Simulation summary

HSE06 predicts that a neutral Ga vacancy defect (Vac$_{\mathrm{Ga}}$) in GaNbPt$_{6}$ (space group P4/mmm, no. 123) (32-site supercell) has a DOS within ~0.4 eV of E$_{F}$ of 0.372 states/eV per atom.

GAM gives a neutral Ag vacancy (site 1 of 3) in SrAg6Zn6 (space group C2/m) (26-atom cell) a DOS within ~0.4 eV of E$_{F}$ of 0.358 states/eV per atom.

HSE06 predicts that substitutional B on the N site (B$_{\mathrm{N}}$) (next to 4 Hf and 2 Zr) in ordered Hf$_{0.5}$Zr$_{0.25}$Ti$_{0.25}$N (space group P4/mmm, no. 123) (1/16 substitution) has a DOS within ~0.4 eV of E$_{F}$ of 0.313 states/eV per atom.

optB88-vdW predicts that Bi$_{2}$Pd$_{4}$Sb$_{2}$Sr$_{3}$ (space group P-3m1, no. 164) has a DOS within ~0.4 eV of E$_{F}$ of 0.360 states/eV per atom.